baddeleyite-type TiO2 [P21/c], at 4 GPa
functional: PBEsol
distance from Ti to its farthest first-shell neighbor: 2.140 Å
ΔV/V: -1.966 %

tetragonal LaCo₂Ga₂ [P4/nmm]
functional: PBE
magnetization M: 0.0 Bohr magnetons per atom